Computed values

chalcopyrite CdSiSb₂ | TM (remark: doubtful: it includes the strain energy of another functional's geometry) | formation energy: 0.14 eV/atom